Calculations on Mo44Zn18Al12B26 metallic glass (at.%) with r²SCAN (remark: a learned potential made the glass; not converged) yield a thermoelectric power at 300 K of -1.1 uV/K.
Calculations on a-W62N38 (at.%) with r²SCAN (remark: a learned potential made the glass; not converged) yield a thermoelectric power at 300 K of -3.3 uV/K.
With r²SCAN, we obtain for a-Ta62Nb6B26N6 (at.%) (remark: a learned potential made the glass; not converged) a thermoelectric power at 300 K of 0.9 uV/K.
Calculations on amorphous W40Ni30P20B10 with r²SCAN (remark: a learned potential made the glass; not converged) yield a thermoelectric power at 300 K of 4.2 uV/K.
Calculations on Zr56Ir14Si5P25 metallic glass (at.%) with r²SCAN (remark: a learned potential made the glass; not converged) yield a thermoelectric power at 300 K of -0.4 uV/K.
With r²SCAN, we obtain for Ni50W17Ta8B25 metallic glass (at.%) (remark: a learned potential made the glass; not converged) a thermoelectric power at 300 K of 0.1 uV/K.
With r²SCAN, we obtain for Ca64Ti26La10 metallic glass (at.%) (remark: a learned potential made the glass; the alloy has partly unmixed; not converged) a thermoelectric power at 300 K of 0.9 uV/K.
Calculations on Zr60Ta14B26 metallic glass (at.%) with r²SCAN (remark: a learned potential made the glass; not converged) yield a thermoelectric power at 300 K of 2.1 uV/K.
Calculations on Ta73Ni27 metallic glass (at.%) with r²SCAN (remark: a learned potential made the glass; some cells are partly ordered; not converged) yield a thermoelectric power at 300 K of 1.7 uV/K.
Calculations on Ni62Zr25Si13 metallic glass (at.%) with r²SCAN (remark: a learned potential made the glass; not converged) yield a thermoelectric power at 300 K of 1.0 uV/K.
Calculations on Ni50B30W20 metallic glass with r²SCAN (remark: a learned potential made the glass; not converged) yield a thermoelectric power at 300 K of 2.3 uV/K.
Calculations on W61Si39 metallic glass (at.%) with r²SCAN (remark: a learned potential made the glass; not converged) yield a thermoelectric power at 300 K of -1.9 uV/K.